Computed values

1. amorphous indium gallium zinc oxide with an atomic ratio of In:Ga:Zn = 1:2:1, 18 Zn atoms, sample 6, generated by quenching, no defect introduced: r²SCAN (remark: not checked against measurements; a learned potential made the glass) standard deviation of per-atom Zn 1s binding-energy shifts in the initial-state approximation 0.29 eV, most negative Zn 1s core-level binding-energy shift from the average (initial-state approximation) -0.68 eV, initial-state EB,max − ⟨EB⟩ for the Zn 1s level of these atoms 0.63 eV